{"compound": "trigonal La3Bi2Se", "space_group": "P-3m1", "method": "r2SCAN+rVV10", "elastic shear modulus [GPa]": 33, "modulus of elasticity [GPa]": 84}
{"compound": "α-scandium", "method": "r2SCAN", "elastic shear modulus [GPa]": 37, "modulus of elasticity [GPa]": 92, "expt.": "shear modulus = 29.4 GPa (α, hcp, 300 K), Young's modulus = 74.4 GPa (hexagonal)"}
{"compound": "La2SiO4(CN2)", "space_group": "P21/c", "method": "r2SCAN", "elastic shear modulus [GPa]": 44, "modulus of elasticity [GPa]": 114}
{"compound": "tetragonal ScTiO", "space_group": "P4/nmm", "method": "r2SCAN", "elastic shear modulus [GPa]": 75, "modulus of elasticity [GPa]": 193}
{"compound": "TiIr", "space_group": "Cmmm", "method": "r2SCAN", "elastic shear modulus [GPa]": 81, "modulus of elasticity [GPa]": 220}
{"compound": "orthorhombic HoGa", "space_group": "Cmcm", "method": "r2SCAN", "elastic shear modulus [GPa]": 50, "modulus of elasticity [GPa]": 122}
{"compound": "cubic ScHf7O16", "space_group": "Fm-3m", "method": "r2SCAN", "elastic shear modulus [GPa]": 106, "modulus of elasticity [GPa]": 279}
{"compound": "tetragonal Ba2ThS4", "space_group": "I-42d", "method": "r2SCAN", "elastic shear modulus [GPa]": 21, "modulus of elasticity [GPa]": 56}